GeO<sub>8</sub>Si<sub>3</sub> in R-3, No. 148, (0001)-plane biaxial strain: +3%
functional: GGA-PBEsol
electron effective mass m*: 0.36 m_0

ClIn<sub>2</sub>P in P-6m2, No. 187
functional: r²SCAN
electron effective mass m*: 0.88 m_0

GaAlSb2 in Pmc21
functional: PBE+D3
remark: doubtful
electron effective mass m*: 0.08 m_0

Al<sub>3</sub>As<sub>3</sub>In<sub>2</sub>P<sub>2</sub> in R3m, No. 160, -1.5% (11-20) biaxial strain, out-of-plane dimension fixed
functional: GGA-PBEsol
electron effective mass m*: 0.35 m_0

MgZnO2 in P3m1, -3% biaxial strain in the (10-10) plane, other dimensions held
functional: r2SCAN+D4
electron effective mass m*: 0.35 m_0

W2S3Te in Pmc21, -3.6% uniaxial strain along [100], other dimensions held
functional: r2SCAN+rVV10
remark: doubtful
electron effective mass m*: 0.45 m_0

InGaS<sub>2</sub> (indium gallium sulfide) in P-6m2, No. 187
functional: LDA
electron effective mass m*: 0.15 m_0

monoclinic GaAlIn4Se3S3 in No. 8
functional: PBE+D3(BJ)
electron effective mass m*: 0.25 m_0

Cd<sub>6</sub>S<sub>3</sub>Se<sub>2</sub>Te in Cm, No. 8, -0.5% [100] uniaxial strain
functional: LDA
remark: doubtful: the gap is so narrow that the bands may be inverted
electron effective mass m*: 0.06 m_0

MgZn<sub>2</sub>O<sub>3</sub> (magnesium zinc oxide) in P3m1, No. 156
functional: GGA-PBE
electron effective mass m*: 0.21 m_0

HfSn2GeO8 in Pm
functional: GGA-PBEsol
electron effective mass m*: 0.32 m_0

Ba6SiGeO10 in I-42m, +1% biaxial strain in the (110) plane, other dimensions held
functional: GGA-PBEsol
electron effective mass m*: 0.47 m_0

TaNbO<sub>5</sub> (tantalum niobium oxide) in Pm, No. 6
functional: GLLB-SC
remark: doubtful
electron effective mass m*: 0.76 m_0

O<sub>6</sub>PbSb<sub>2</sub> in P-31m, No. 162, (10-10)-plane biaxial strain: +1.6%
functional: rev-vdW-DF2
electron effective mass m*: 0.38 m_0

H<sub>2</sub>O<sub>4</sub>Se in P2<sub>1</sub>2<sub>1</sub>2<sub>1</sub>, No. 19
functional: r2SCAN+D3(BJ)
electron effective mass m*: 0.62 m_0

KBiZr<sub>2</sub>O<sub>6</sub> (potassium bismuth zirconium oxide) in C2/m, No. 12, (010)-plane biaxial strain: +0.75%
functional: GGA-PBE
electron effective mass m*: 1.29 m_0

CaSrSn<sub>2</sub>O<sub>6</sub> (calcium strontium tin oxide) in Fm-3m, No. 225
functional: PW91
electron effective mass m*: 0.19 m_0

Zr<sub>3</sub>TiO<sub>8</sub> (zirconium titanium oxide) in I-42m, No. 121, +2% (110) biaxial strain, out-of-plane dimension fixed
functional: GGA-PBEsol
remark: doubtful
electron effective mass m*: 2.57 m_0

ZrS2 in P21/c, -1.2% biaxial strain in the (001) plane
functional: GFN1-xTB (tight binding)
remark: doubtful
electron effective mass m*: 3.54 m_0

NaGaBr<sub>4</sub> (sodium gallium bromide) in Cmcm, No. 63
functional: LDA
electron effective mass m*: 0.53 m_0

Na<sub>3</sub>WN<sub>3</sub> (sodium tungsten nitride) in Cc, No. 9, +1.5% (010) biaxial strain, out-of-plane dimension fixed
functional: GGA-PBE
electron effective mass m*: 0.75 m_0

K<sub>6</sub>ZnSe<sub>4</sub> (potassium zinc selenide) in P6<sub>3</sub>mc, No. 186, (0001)-plane biaxial strain: -1.5%
functional: GGA-PBE
electron effective mass m*: 0.28 m_0

HfNiSi (hafnium nickel silicide) in F-43m, No. 216
functional: r²SCAN
electron effective mass m*: 0.65 m_0

NaBiO<sub>2</sub> (sodium bismuth oxide) in C2/c, No. 15, +1.5% strain along the [001] axis, no transverse cell relaxation
functional: PBE+D4
electron effective mass m*: 0.38 m_0

F<sub>6</sub>RbSb in R-3, No. 148, keeping the RbAsF<sub>6</sub> lattice
functional: GGA-PBEsol
electron effective mass m*: 0.83 m_0

MoSeTe in P-3m1
functional: GLLB-SC
electron effective mass m*: 0.59 m_0

Li2SiO3 in Cmc21, -1.2% biaxial strain in the (001) plane
functional: LDA
electron effective mass m*: 0.57 m_0

Zr2S3Se, sheet, -0.8% biaxial strain in its plane
functional: r²SCAN
remark: doubtful
electron effective mass m*: 1.72 m_0

Ga2AlN3 in P63mc, +3.38% shear strain between [0001] and [11-20]
functional: RPBE
electron effective mass m*: 0.22 m_0

InGa<sub>3</sub>P<sub>4</sub> (indium gallium phosphide) in R3m, No. 160, (0001)-plane biaxial strain: +3%
functional: GGA-PBEsol
electron effective mass m*: 0.13 m_0

CaZnO2 in P-4m2
functional: LDA
electron effective mass m*: 0.32 m_0

chalcopyrite As<sub>2</sub>MgSi in I-42d, No. 122
functional: LDA
electron effective mass m*: 0.33 m_0